optB88-vdW//r2SCAN+rVV10 predicts that the reaction C6H6N* + H* → aniline at a full inhibitor layer of aniline (bound by aniline + NH2* → C6H6N* + NH3; 3.8 per nm²) on aminated m-HfO2(001) with 3.8 bridging NH2/nm² and 3.8 bridging OH/nm² (slab cell with a surface area of 1.06 nm²) (remark: r2SCAN+rVV10 missed its lab check on layers' densities and losses; the slab has a lower form) has an activation barrier of 0.76 eV, an E_rxn, adsorbed final state of -0.12 eV, an energy change of reaction, with the gaseous product released from the surface of 1.64 eV and an energy cost of desorbing the volatile by-product of 1.76 eV.

r2SCAN+rVV10 predicts that the reaction Ru(tmm)(CO)3 → Ru(CO)3* + tmm* (Ru(tmm)(CO)3 = tricarbonyl(trimethylenemethane)ruthenium) on bare Cu(111) (0.88 nm² cell) (remark: this method missed its lab check on barriers; a lower, reacted state exists; crowded by its periodic images; the saddle covers only part of the step; the saddle may be that of another motion) has an activation barrier from the adsorbed state of 0.21 eV.